Calculated properties

| Compound | Symmetry | System | Functional | Result | measured |
|---|---|---|---|---|---|
| rhombohedral TaNaN2 | R-3m | - | MPB, on r2SCAN+rVV10 with the gap of HSE06 | minimum wavelength for anomalous GVD in a waveguide 708 nm | - |
| Cu2TeBr | I-42d | - | DFT-r2SCAN | crystal density 5.72 g/cm3; decomposition energy (negative if stable) 68 meV per atom; E_coh 3.02 eV atom⁻¹; DOS at E_F 0.88 per eV per atom | - |
| Ca4Bi2O | I4/mmm | start: HSE06 | G0W0@HSE06 with spin-orbit coupling | computed energy gap 1.52 eV | - |
| K3SbS4 | I-43m | - | DD-r2SCANH with spin-orbit coupling | computed energy gap 4.40 eV | - |
| rhombohedral GaLaO3 | - | wavelength: 589 | HSE06 with independent particles, at 589 nm | index of refraction at λ = 589 nm (HSE06, if hν is below the direct bandgap) 2.06; HSE06 birefringence at 589 nm (if below the direct band gap) 0.042 | - |
| tetragonal Ca7Sb3O2 | I4/mmm | - | vdW-DF-cx | mean atomic volume 23.6 A^3/atom | - |
| CsCl-type CoTi | - | no spin | DFT-r2SCAN | computed energy gap 0.00 eV | CoTi (Pm-3m): band gap 0 eV (a metal, no gap) |
| rhombohedral Pb2TeS | R-3m | - | DFT-HSE06 | computed minimum direct energy gap 1.04 eV; computed SOC-corrected band gap 0.28 eV; crystal density 7.84 g/cm3; decomposition energy (negative if stable) 25 meV per atom | - |